Computed values

Q: What does GGA-PBEsol give for substitutional B on the N site (site 2 of 2) in orthorhombic C1 N3 Nb4 in Cmmm, orthorhombic (doped with 8.33% boron)?
A: The DOS near E<sub>F</sub> (about ±0.4 eV) is 0.394 states/eV per atom.

Q: What does LDA give for substitutional Nb on the Ta site in trigonal Hf1 Se4 Ta1 in P-3m1, trigonal (1 out of 4)?
A: The DOS near E<sub>F</sub> (about ±0.4 eV) is 0.364 states/eV per atom.

Task: estimate the r2SCAN+SOC result for a neutral W-on-Mo antisite in trigonal Mo1 W2 in P-3m1, trigonal (cell size N<sub>atoms</sub> = 27).
Answer: DOS near E<sub>F</sub> (about ±0.4 eV) 0.448 states/eV per atom

Task: estimate the GGA-PBEsol result for Ru substituting for Pt (next to 5 Al, 3 Cu and 3 Pt) in Pt2CuAl2 in P3m1 (1 in 12).
Answer: DOS near E<sub>F</sub> (about ±0.4 eV) 0.443 states/eV per atom

Q: What does GFN1-xTB (tight binding) give for a neutral native C interstitial in hexagonal C1 Ge3 in P6<sub>3</sub>mc, hexagonal (cell size N<sub>atoms</sub> = 32)?
A: The DOS near E<sub>F</sub> (about ±0.4 eV) is 0.282 states/eV per atom.

Q: What does GGA-PBEsol give for substitutional O on the N site (site 3 of 3) in hexagonal N5 Nb3 Ta2 in P-6m2, hexagonal (doped with 6.67% oxygen)?
A: The DOS near E<sub>F</sub> (about ±0.4 eV) is 0.097 states/eV per atom.

Q: What does LDA give for a neutral Co-on-Cu antisite in trigonal Co1 Cu1 Ni1 in P3m1, trigonal (cell size N<sub>atoms</sub> = 27)?
A: The DOS near E<sub>F</sub> (about ±0.4 eV) is 1.142 states/eV per atom, the spin polarization around the Fermi energy is -56.36 %, the cell spin magnetic moment is 19.85 μ_B and the maximum spin magnetic moment on a single atom is 1.494 μ_B.

Task: estimate the GGA-PBE result for cubic Co1 Ti1 in Pm-3m, cubic (remark: not the ground state).
Answer: DOS near E<sub>F</sub> (about ±0.4 eV) 0.962 states/eV per atom, spin polarization around the Fermi energy 28.53 % and maximum spin magnetic moment on a single atom 0.951 μ_B

Q: What does r²SCAN give for Ta4BC in I422?
A: The DOS near E<sub>F</sub> (about ±0.4 eV) is 0.408 states/eV per atom.

Task: estimate the GGA-PBEsol result for a neutral In-on-Mg antisite in MgZrInC in P-6m2 (32-atom cell).
Answer: DOS near E<sub>F</sub> (about ±0.4 eV) 0.273 states/eV per atom

Task: estimate the GGA-PBE result for trigonal C1 Ge1 Sn2 in P3m1, trigonal.
Answer: DOS near E<sub>F</sub> (about ±0.4 eV) 0.224 states/eV per atom

Q: What does GGA-PBE give for L10 CoPd?
A: The DOS near E<sub>F</sub> (about ±0.4 eV) is 1.259 states/eV per atom, the spin polarization around the Fermi energy is -77.35 %, the maximum spin magnetic moment on a single atom is 1.999 μ_B, the unscreened plasma energy averaged over polarisation directions is 6.578 eV, the in-plane Drude plasma frequency is 6.593 eV and the intraband plasma energy for polarisation parallel to the c axis is 6.547 eV.
As measured, CoPd (phase not stated) has an ordered moment of 2 μB (for Co, neutron diffraction).

Task: estimate the GGA-PBEsol result for a neutral C-on-N antisite in HfTaCN in R3m (28-atom cell).
Answer: DOS near E<sub>F</sub> (about ±0.4 eV) 0.275 states/eV per atom

Q: What does r²SCAN give for substitutional P on the Sb site (site 2 of 2) in rhombohedral As1 Ga2 Sb1 in R3m, rhombohedral (1 out of 8)?
A: The DOS near E<sub>F</sub> (about ±0.4 eV) is 0.034 states/eV per atom.

Task: estimate the GGA-PBE result for cubic Ga2 Li1 Pd1 in Fm-3m, cubic.
Answer: DOS near E<sub>F</sub> (about ±0.4 eV) 0.237 states/eV per atom

Task: estimate the r²SCAN result for a neutral Li-on-Sn antisite (next to 13 Li and 1 Sn) in orthorhombic Li7 Sn2 in Cmmm, orthorhombic (cell size N<sub>atoms</sub> = 36).
Answer: DOS near E<sub>F</sub> (about ±0.4 eV) 0.191 states/eV per atom